Computed values

B2O4Sr (space group No. 61) / DFT (r2SCAN) / volumetric mass density: 3.35 g/cc / cohesive energy: 6.56 eV/atom
Ba10Mg2Al2OsTa2W3O30 (space group Immm) / r2SCAN+U / volumetric mass density: 7.78 g/cc / formation energy ΔEcp relative to the most competing phases: 60 meV atom⁻¹
V2MnFe5 (space group P4/mmm) / DFT (r2SCAN) / net magnetization: 1.33 μB per atom
La4O4(Se2)(SeO3) (space group P-1) / DFT (r2SCAN) / volumetric mass density: 5.80 g/cc / formation energy ΔEcp relative to the most competing phases: 46 meV atom⁻¹ / cohesive energy: 5.84 eV/atom
CoBeB (space group Cmcm) / DFT (PBEsol) / rigidity modulus: 129 GPa / Young's modulus E: 326 GPa
H4O3Zn (space group No. 146) / a learned potential, harmonic, on a structure that the potential relaxed and DFT didn't / lowest zone-center optical phonon frequency (MLIP, imaginary shown as negative): -82 cm-1 / ML-potential frequency of the top Gamma-point phonon excluding the LO shift: 3719 cm-1 / lowest phonon frequency at cell-doubling wavevectors from a machine-learning potential (negative if imaginary): -79 cm-1 / largest imaginary phonon frequency from a machine-learning potential (given as negative, 0 if none): -90 cm-1 / upper limit of the phonon spectrum predicted by an ML potential: 3730 cm-1
BiCs4Sb3 (space group No. 2) / DFT (r2SCAN) / lattice contribution to the thermal conductivity at room temperature, maximized over direction (Boltzmann equation, r2SCAN functional): 0.44 W/m-K
Ag2CuO4P (space group No. 1) / DFT (r2SCAN) / r2SCAN-calculated ε_inf: 4.94
HfPtSi (space group F-43m), temperature: 300 / Boltzmann equation in PET-MAD, on a structure that the potential relaxed and DFT didn't / relative coherence contribution to the lattice thermal conductivity at room temperature (BTE, machine-learned potential): 0.20 % / proportion of heat-carrying phonon scattering due to 4-phonon interactions at room temperature (Peierls-Boltzmann equation, machine-learning force field): 7.6 % / Λ50 at room temperature (phonon BTE, MLIP): 162.5 nm / phonon thermal conductivity along a at room temperature from the BTE with MLIP force constants: 31.13 W/m-K / lattice contribution to the thermal conductivity along b at room temperature (Boltzmann transport, ML interatomic potential): 31.13 W/m-K / κph ∥ c (300 K, BTE, ML potential): 31.13 W/m-K
ScIr3B4 (space group P63/m) / DFT (r2SCAN) / volumetric mass density: 12.84 g/cc / formation energy ΔEcp relative to the most competing phases: -44 meV atom⁻¹ / cohesive energy: 6.90 eV/atom / DOS at the Fermi level: 0.11 per eV per atom
Mn6O12Te (space group No. 148), transition: Néel / HSE06 fit to orders / mean-field T_N from exchange constants fitted to magnetic orderings in HSE06: 121 K / Curie-Weiss temperature from HSE06 energy mapping: -83 K / magnon bandwidth from HSE06 energy mapping: 15 meV / HSE06 magnon velocity vm by the energy-mapping method: 3.5 km/s
FeNi6Zn (space group Fm-3m) / phonons alone in PBEsol, with the spins held in order, at 300 K / intrinsic (phonon-limited) resistivity ρ at room temperature: 3.70 micro-ohm cm / electronic mean free path ℓ (300 K, phonon scattering only): 36.3 nm
AsGe2Te2 (space group No. 160) / rev-vdW-DF2 / ΔHf: -0.05 eV/atom
Ba2O6PbTl (space group No. 225) / a learned potential, harmonic, on a structure that the potential relaxed and DFT didn't / lowest zone-center optical phonon frequency (MLIP, imaginary shown as negative): -116 cm-1 / ML-potential frequency of the top Gamma-point phonon excluding the LO shift: 674 cm-1 / lowest phonon frequency at cell-doubling wavevectors from a machine-learning potential (negative if imaginary): -91 cm-1 / largest imaginary phonon frequency from a machine-learning potential (given as negative, 0 if none): -116 cm-1 / upper limit of the phonon spectrum predicted by an ML potential: 674 cm-1
Ba4PtP2 (space group I-42d), (211) surface / r2SCAN+rVV10 (remark: perhaps lowered by a distortion) / surface energy γ: 0.69 J/m2
Ag2O3 (space group No. 43) / hybrid DFT (HSE06) / calculated band gap Eg: 1.71 eV
Be2Nb3Si2 (space group No. 71) / r2SCAN, harmonic / min ω_opt(Γ) (r2SCAN, < 0 if imaginary): 145 cm-1 / r2SCAN wavenumber of the highest optical mode at Γ excluding the non-analytical term: 832 cm-1 / lowest wavenumber of the cell-doubling phonons calculated with r2SCAN (negative if imaginary): 86 cm-1 / wavenumber of the largest imaginary mode at the r²SCAN level (written as negative, 0 if absent): 0 cm-1 / highest lattice vibrational frequency from the r2SCAN meta-GGA: 836 cm-1 / average phonon frequency ⟨ω⟩ calculated with r2SCAN: 352 cm-1
CaLaAs2 (space group P4/mmm) / r2SCAN+rVV10 / calculated band gap Eg: 0.00 eV
Ge2SiAs (space group R-3m) / Boltzmann equation in r2SCAN+D4 / fractional contribution of intermode tunnelling to κph at room temperature from the phonon Boltzmann equation in r2SCAN: 0.44 % / Tr(κL)/3 at room temperature from DFT (r2SCAN) and the Boltzmann transport equation: 26.13 W/m-K / r2SCAN+vdW average phonon linewidth-to-frequency ratio at room temperature: 0.4 % / smallest principal value of the lattice thermal conductivity tensor at room temperature from r²SCAN with van der Waals interactions: 3.81 W/m-K / max/min LTC anisotropy at room temperature (DFT-r2SCAN + BTE): 9.80
As4FO8Ta (space group No. 99) / hybrid DFT (HSE06) (remark: without LO-TO splitting) / highest optical phonon frequency at Γ: 990 cm-1
GaAl3Se4 (space group P3m1) / HSEsol / calculated smallest valence-to-conduction band separation at the same k-point: 2.79 eV / calculated Eg (with SOC): 1.98 eV / volumetric mass density: 3.84 g/cc / formation energy ΔEcp relative to the most competing phases: 46 meV atom⁻¹
CaIn2Se3 (space group P-3m1) / r2SCAN+rVV10 / lowest principal plasma energy: 0.75 eV / ratio of the second-largest to the largest principal plasma energy: 1 / solar absorptance αs (flat surface): 60 % / visible light transmittance of a film 200 nm thick: 15 % / plasmonic figure of merit −ε′/ε″ at 555 nm: 0.00 / optical reflectance for 555 nm light: 24 %
Ge4Ir4Nb2TaV (space group No. 25) / DFT (r2SCAN) / ΔHf: -0.67 eV/atom
Ga5Rh (space group No. 140) / DFT (r2SCAN) / ΔHf: -0.32 eV/atom
I2MgSb2 (space group No. 164) / r2SCAN+rVV10 / net magnetization: 0.00 μB per atom
As2Ba4Pd (space group No. 122) / r2SCAN+rVV10 / volumetric mass density: 5.60 g/cc / formation energy ΔEcp relative to the most competing phases: 9 meV atom⁻¹ / cohesive energy: 3.91 eV/atom
B4CaMg (space group No. 191) / DFT (r2SCAN) / rigidity modulus: 112 GPa / Young's modulus E: 265 GPa
La4ScGaAl2O12 (space group R-3) / DFT (r2SCAN) (remark: without LO-TO splitting) / highest optical phonon frequency at Γ: 757 cm-1
Ca7MgPd (space group F-43m) / DFT (r2SCAN) / average interband ε2 from 800 to 2500 nm: 30.5 / average C_abs/V of a small sphere in water (λ = 700–1350 nm): 5.2 μm² per μm³ / average C_abs/V of a small sphere in water (λ = 400–700 nm): 70.1 μm² per μm³
BiK3Te3 (space group No. 198) / DFT (r2SCAN) / volumetric mass density: 4.14 g/cc / formation energy ΔEcp relative to the most competing phases: -18 meV atom⁻¹ / cohesive energy: 2.63 eV/atom
Al16Ba8O31 (space group No. 5) / DFT (r2SCAN) / calculated smallest valence-to-conduction band separation at the same k-point: 3.38 eV
MgO8Sb2Ti (space group No. 35) / DFT (r2SCAN) / K0: 194 GPa